First-principles data

crystal; space group; case; functional; remark; binding energy (positive if they attract) [eV]
copper; Fm-3m; interstitial oxygen atom paired with a substitutional phosphorus atom on the copper site, cell with 108 lattice sites, defect–defect distance 3.98 Å, 1 bridging host atom, O 6-fold coordinated to Cu; DFT (r2SCAN); "not checked against measurements; may not be converged with the k-mesh"; -0.008